First-principles data

Task: estimate the r2SCAN result for NiCo2Rb2S4(110) surface in No. 69 (7.3 Å thin film).
Answer: E_vac − E_CBM 3.46 eV

Task: estimate the HSE06 result for Hf2ZnMgN4 in No. 5.
Answer: strong-absorption onset (α = 10 μm⁻¹) 4.623 eV, reflectance at 589 nm 16.19 %, refractive index at 589 nm 2.346, imaginary part of the refractive index at 589 nm 0.000, refractive index at 193 nm 2.699 and imaginary part of the refractive index at 193 nm 1.405

Q: What does HSE06 give for AlFe3Sc2(10-10) surface in No. 194 (4.3 Å thin film)?
A: The E_vac − E_F is 3.03 eV.

Task: estimate the r2SCAN+SOC result for Al2RhLa(110) surface in No. 63 (11.8 Å thin film).
Answer: surface energy γ 1.45 J m⁻²

Task: estimate the PBEsol result for a substitutional iron impurity at the silicon site (FeSi) in Mg2SiO4 in No. 164 (1/6 substitution).
Answer: substitutional energy 6.24 eV

Q: What does r2SCAN give for a neutral vacant sulfur site (VS) (site 2 of 3) in Sc8P3S4 in No. 12 (supercell size: 30 atoms)?
A: The electronic DOS in a window of about ±0.4 eV centered on the Fermi energy is 0.459 states/eV per atom.

Task: estimate the MS0 result for Ag2Al in P4/nmm (remark: doubtful).
Answer: electronic DOS in a window of about ±0.4 eV centered on the Fermi energy 0.363 states/eV per atom

Task: estimate the PBEsol result for Al8Rh in No. 139.
Answer: electronic DOS in a window of about ±0.2 eV centered on the Fermi energy 0.478 states/eV per atom

Task: estimate the r2SCAN result for Mo2TaCN2 in No. 187.
Answer: unit-cell parameter a 2.910 Å and lattice parameter c 8.498 Å

Q: What does r2SCAN+SOC give for a substitutional mercury impurity at the zinc site (HgZn) (next to 1 Rh, 9 Ti and 4 Zn) in Zn2RhTi3 in No. 99 (1/8 substitution)?
A: The electronic DOS in a window of about ±0.4 eV centered on the Fermi energy is 0.697 states/eV per atom.

Q: What does r2SCAN give for a substitutional germanium impurity at the phosphorus site (GeP) (site 1 of 6) in ordered In0.5Al0.5P in No. 8 (1/18 substitution) (remark: doubtful)?
A: The substitutional energy is 1.90 eV.

Q: What does r2SCAN+SOC give for a neutral vacant vanadium site (Va_{V}) (site 1 of 4) in RhV15 in No. 221 (Rh-rich limit, 32-atom supercell)?
A: The E_form is 2.72 eV.

Q: What does r2SCAN give for Al4PtNiCo10 in No. 44 (remark: doubtful: it includes the strain energy of another functional's geometry)?
A: The mixing energy relative to Co5NiAl2 and Co5PtAl2 in the Amm2 structure is 0.586 meV/atom.

Q: What does r2SCAN give for Na substituting for K in CsK2ScP2O8 in P-3m1 (1 in 4)?
A: The unit-cell parameter a is 5.471 Å, the lattice parameter c is 7.804 Å, the ⟨d⟩ from the doped site to its 7 NNs is 2.793 Å and the relative change in volume per atom is -1.972 %.

Task: estimate the r2SCAN+D3(BJ) result for a neutral F vacancy (next to 1 Ge and 1 V) in Ge2VF8 in C2/m (33-atom cell) (remark: doubtful).
Answer: theoretical largest gap near E_F 0.920 eV

Q: What does PBEsol give for Li2TeF6 in No. 162?
A: The theoretical band gap is 4.17 eV.

Q: What does HSE06 give for CuNi3(010) surface in No. 12 (3.7 Å thin film) (remark: doubtful)?
A: The E_vac − E_F is 4.20 eV.

Task: estimate the BEEF-vdW result for the (010) surface of In2PSb in P21/m (8.3 Å film) (remark: doubtful: it includes the strain energy of another functional's geometry).
Answer: surface energy γ 0.42 J m⁻²

Task: estimate the HSE06 result for a slab model of the (10-10) surface of Au2MgCa (around 9 Å in thickness, indices relative to the ordered structure's axes).
Answer: theoretical band gap 0.00 eV

Q: What does SG4 give for Pt8Ba2As in No. 8?
A: The electronic DOS in a window of about ±0.4 eV centered on the Fermi energy is 0.536 states/eV per atom.

Q: What does r2SCAN give for MoSc2O6(001) surface in No. 136 (9.3 Å thin film)?
A: The surface energy γ is 1.40 J m⁻².

Q: What does optPBE-vdW give for Ta substituting for Sr in SrCaGe in P31m (1 in 9) (remark: doubtful: it includes the strain energy of another functional's geometry)?
A: The substitutional energy is 3.53 eV.

Q: What does r2SCAN give for InGa2AsSb2 in Imm2?
A: The theoretical band gap is 0.29 eV.

Task: estimate the PET-MAD-S 1.6 (machine-learned potential) result for a neutral vacant titanium site (VTi) in W4NbTiN6 in No. 25 (supercell size: 48 atoms, reference: pure elements).
Answer: E_form 1.66 eV

Task: estimate the HISS result for VMo2O6(001) surface in No. 136 (4.2 Å thin film).
Answer: largest atomic spin magnetic moment 2.202 μ_B

Task: estimate the PBEsol result for a substitutional tellurium impurity at the arsenic site (TeAs) in ordered GaP0.75As0.25 in No. 17 (1/4 substitution) (remark: doubtful).
Answer: substitutional energy 1.15 eV

Task: estimate the BLYP result for AlCa2GeP in No. 11.
Answer: theoretical energy separation between the highest filled and lowest empty states 0.118 eV

Task: estimate the r2SCAN result for Si4C3Sn in No. 8.
Answer: V/N 13.8 Å^3/atom

Q: What does PBEsol give for GaAgScLa(110) surface in No. 216 (10.1 Å thin film)?
A: The E_vac − E_F is 3.14 eV.

Task: estimate the r2SCAN+SOC result for a substitutional platinum impurity at the gallium site (PtGa) in chalcopyrite GaCuTe2 in No. 122 (1/8 substitution) (remark: doubtful: it includes the strain energy of another functional's geometry).
Answer: substitutional energy 1.27 eV

Q: What does HISS give for a neutral vacant strontium site (VSr) in Ga2Mg4Sr in No. 65 (supercell size: 42 atoms)?
A: The electronic DOS in a window of about ±0.4 eV centered on the Fermi energy is 0.368 states/eV per atom.

Task: estimate the r2SCAN result for a substitutional palladium impurity at the cobalt site (PdCo) in CoMn2Ge in No. 216 (1/8 substitution) (remark: doubtful: the cells may be in different spin or electronic states, so their differences needn't come from the stated change).
Answer: substitutional energy -1.26 eV